Within DFT-PBEsol, the (110) surface of Zr3Ti2Ag (P4/mmm) (6.5 Å film) is found to have a work function of 3.9 eV.

Within mBJ, orthorhombic SrAl<sub>2</sub>S<sub>2</sub>Se<sub>2</sub> (Cccm) is found to have a hole conductivity effective mass (directional harmonic mean) of 0.914 m_e.